ZnEt2 adsorbed on bare amorphous HfO2, coverage 0.84 per nm², reacted: split into ZnC2H5 (on O) and C2H5 (on Hf), 1 Zn-C bond opened by r2SCAN+rVV10 (remark: not checked against measurements; one small patch, and a learned potential made the glass; other products may be lower) → adsorption energy with surface reaction, referenced to the gas-phase molecule (exothermic negative) -2.21 eV
BCl<sub>3</sub> adsorbed on the clean m-ZrO<sub>2</sub>(001) surface, coverage 0.93 per nm², reacted: split into BCl2 (on O and Zr) and Cl (on Zr), 1 B-Cl bond opened by HSE06-D3//r2SCAN+rVV10 (remark: not checked against measurements; the surface is metastable, as it has a lower form; other products may be lower) → adsorption energy with surface reaction, referenced to the gas-phase molecule (exothermic negative) -4.83 eV
HBr on NH<sub>2</sub>/H-terminated GaN(10-10), one NH<sub>2</sub> per top Ga and one H per top N, coverage 1.01 per nm², reacted: split into Br (unbound) and H (on N), 1 Br-H bond opened by ωB97M-V//r2SCAN+rVV10 (remark: not checked against measurements; other products may be lower) → adsorption energy with surface reaction, referenced to the gas-phase molecule (exothermic negative) -1.71 eV
MgCp2 adsorbed on bare TiN(111), ending in Ti, coverage 1.08 per nm², reacted: split into MgC10H6 (on Ti) and 4 × H (on Ti), 1 Mg-C and 4 C-H bonds opened by r2SCAN+rVV10 (remark: this method missed its lab check; the slab's magnetism is unchecked; the slab's magnetism is probably much exaggerated; other products may be lower) → adsorption energy with surface reaction, referenced to the gas-phase molecule (exothermic negative) -8.80 eV
dicobalt hexacarbonyl tert-butylacetylene adsorbed on bare β-Si3N4(0001), coverage 0.67 per nm², reacted: split into Co2C12H9O6 (on N and Si) and H (on N), 1 C-H bond opened by HSE06-D3//r2SCAN+rVV10 (remark: not checked against measurements; the surface is metastable, as it has a lower form; other products may be lower) → adsorption energy with surface reaction, referenced to the gas-phase molecule (exothermic negative) -7.78 eV
SiMe4 adsorbed on hydroxylated bixbyite In2O3(111), with 3.4 bridging OH per nm², coverage 0.56 per nm², reacted: split into SiC3H9 (on O) and CH3O (with O from the surface, unbound), 1 Si-C bond opened by r2SCAN+rVV10 (remark: not checked against measurements; electrons probably enter the slab's conduction band, so it's sensitive to the cell and method; other products may be lower) → adsorption energy with surface reaction, referenced to the gas-phase molecule (exothermic negative) 0.05 eV
WF<sub>6</sub> on NH<sub>2</sub>/H-terminated AlN(10-10), one NH<sub>2</sub> per top Al and one H per top N, coverage 1.08 per nm², reacted: split into WNH2F5 (with NH2 from the surface, on N) and F (on Al), 1 W-F bond opened by RPBE-D3//r2SCAN+rVV10 (remark: not checked against measurements; other products may be lower) → adsorption energy with surface reaction, referenced to the gas-phase molecule (exothermic negative) -1.57 eV
SiH(NMe2)3 adsorbed on Ge(100)-(2×1), with one OH and one H on each dimer, and every OH on the same side of the row, coverage 0.78 per nm², reacted: SiC6H20N3O (with OH from the surface, unbound), 1 Si-H bond opened and 1 N-H bond formed by ωB97M-V//r2SCAN+rVV10 (remark: not checked against measurements; other products may be lower) → adsorption energy with surface reaction, referenced to the gas-phase molecule (exothermic negative) -1.43 eV
TaCl<sub>5</sub> adsorbate on the clean (0001) surface of titanium, coverage 0.84 per nm², reacted: split into TaCl3 (on Ti) and 2 × Cl (on Ti), 2 Ta-Cl bonds opened by rev-vdW-DF2 (remark: the same calculation in r2SCAN+rVV10 missed its lab check; the program warned about an electronic state; other products may be lower) → adsorption energy with surface reaction, referenced to the gas-phase molecule (exothermic negative) -7.35 eV
SiH<sub>2</sub>Cl<sub>2</sub>/anatase-TiO<sub>2</sub>(001), clean surface, coverage 0.78 per nm², reacted: split into SiH2Cl (on O and Ti) and Cl (on Ti), 1 Si-Cl bond opened by ωB97M-V//r2SCAN+rVV10 (remark: not checked against measurements; the real surface's reconstruction is left out; the surface is metastable, as it has a lower form; other products may be lower) → adsorption energy with surface reaction, referenced to the gas-phase molecule (exothermic negative) -2.68 eV
BCl3 adsorbed on bare amorphous Al2O3, coverage 0.90 per nm², reacted: split into BCl2 (on Al and O) and Cl (on Al), 1 B-Cl bond opened by RPBE-D3//r2SCAN+rVV10 (remark: not checked against measurements; one small patch, and a learned potential made the glass; other products may be lower) → adsorption energy with surface reaction, referenced to the gas-phase molecule (exothermic negative) -2.77 eV
HBr adsorbed at the bare (110) facet of IrO<sub>2</sub>, coverage 0.83 per nm², reacted: split into Br (on Ir) and H (on O), 1 Br-H bond opened by vdW-DF2 (remark: the same calculation in r2SCAN+rVV10 missed its lab check; the thin slab distorts) → adsorption energy with surface reaction, referenced to the gas-phase molecule (exothermic negative) -2.59 eV
SiHCl<sub>3</sub> adsorbate on the clean (110) surface of tantalum, coverage 0.81 per nm², reacted: split into SiCl (on Ta), H (on Ta) and 2 × Cl (on Ta), 1 Si-H and 2 Si-Cl bonds opened by vdW-DF2 (remark: the same calculation in r2SCAN+rVV10 missed its lab check; other products may be lower) → adsorption energy with surface reaction, referenced to the gas-phase molecule (exothermic negative) -4.73 eV
Si<sub>2</sub>H<sub>6</sub> adsorbed on fluorinated rutile SnO<sub>2</sub>(110) with 4.7 terminal and 4.7 bridging F per nm², coverage 0.78 per nm², reacted: split into SiH2F (with F from the surface, on F) and SiH4 (unbound), 1 Si-H and 1 Si-Si bonds opened and 1 Si-H bond formed by r2SCAN+rVV10 (remark: not checked against measurements; electrons probably enter the slab's conduction band, so it's sensitive to the cell and method; depends on the slab's thickness; other products may be lower) → adsorption energy with surface reaction, referenced to the gas-phase molecule (exothermic negative) -1.93 eV
Cl<sub>2</sub> on the unhydroxylated clean wz-ZnO(10-10) surface, coverage 0.75 per nm², reacted: split into 2 × Cl (on Zn), 1 Cl-Cl bond opened by RPBE-D3//r2SCAN+rVV10 (remark: not checked against measurements; other products may be lower) → adsorption energy with surface reaction, referenced to the gas-phase molecule (exothermic negative) -1.42 eV
Zr(NMe2)4 adsorbed on hydroxylated β-Ga2O3(010), with 5.8 terminal OH and 5.8 bridging OH per nm², coverage 0.73 per nm², reacted: ZrC8H26N4 (with H2 from the surface, on O) by ωB97M-V//r2SCAN+rVV10 (remark: not checked against measurements; other products may be lower) → adsorption energy with surface reaction, referenced to the gas-phase molecule (exothermic negative) -3.56 eV
GaEt3 adsorbed on bare Cu2O(111), coverage 0.81 per nm², reacted: split into GaC4H10 (on O) and CuC2H5O (with CuO from the surface, unbound), 1 Ga-C bond opened by rev-vdW-DF2//r2SCAN+rVV10 (remark: not checked against measurements; other products may be lower) → adsorption energy with surface reaction, referenced to the gas-phase molecule (exothermic negative) -2.51 eV
Si<sub>2</sub>H<sub>6</sub> adsorbed on Cl-terminated Si(111), with one Cl on each top Si atom, coverage 0.87 per nm², reacted: split into SiH3 (on Si) and SiH3Cl (with Cl from the surface, unbound), 1 Si-Si bond opened by rev-vdW-DF2//r2SCAN+rVV10 (remark: not checked against measurements; other products may be lower) → adsorption energy with surface reaction, referenced to the gas-phase molecule (exothermic negative) -0.48 eV
SiMe3Cl adsorbed on fluorinated bixbyite Y2O3(111), with 9.3 F per nm², coverage 0.52 per nm², reacted: split into SiC3H9 (on O) and Cl (on Y), 1 Si-Cl bond opened by rev-vdW-DF2//r2SCAN+rVV10 (remark: not checked against measurements; one of several forms of this termination; other products may be lower) → adsorption energy with surface reaction, referenced to the gas-phase molecule (exothermic negative) -1.57 eV